DFT results

Formula	Symmetry	Case	Theory	Result
ordered Hg0.25Zn0.75Se	Cm, No. 8	-	r2SCAN meta-GGA	lattice constant a 15.20 Å; lattice constant b 4.076 Å; lattice constant c 7.093 Å; density 6.074 g/cm³; mean distance to the nearest neighbour 2.480 Å; β of the conventional cell 117.5 °
ruthenium nickel germanide RuNiGe4	R-3m, No. 166	-	DFT (PBE)	lattice constant a 4.128 Å; lattice constant c 20.30 Å
Cu6Ir3Pt intermetallic	P-6m2, No. 187	Pb at the Pt position, 25% Pb doping	DFT (PBEsol)	lattice constant a 2.656 Å; lattice constant c 21.36 Å; mean distance from the doped site to its 12 nearest neighbours 2.777 Å; change in volume per atom 1.468 %
SnPtS2Se2	P3m1, No. 156	Bi at the Pt position (site 2 of 2), 25% Bi doping	r2SCAN+D3(BJ)	lattice constant a 3.712 Å; lattice constant c 23.38 Å; mean distance from the doped site to its 6 nearest neighbours 2.761 Å; change in volume per atom 3.006 %